DFT results

Within HSE06-D3(BJ)//r2SCAN+rVV10, the etch step *AlF2 + HF(g) → *AlF2-F + H (on 1 O), where F is shared with Al (HF splitting its H-F bond; once the site has reacted with 2 HF) on unpassivated surface of amorphous Al2O3 (at a site with one Al that starts bonded to F at 1.67, F at 1.75, O at 1.87, O at 1.89 and O at 1.94 Å, 1.11 nm² cell) (remark: one patch of a glass that a learned potential made) is found to have a calculated gap between the highest occupied and lowest unoccupied levels of the thin slab before reaction, including surface states of 5.47 eV, a highest occupied level of the slab relative to the vacuum level before reaction of -8.90 eV and a vacuum-aligned LUMO level of the starting slab of -3.43 eV.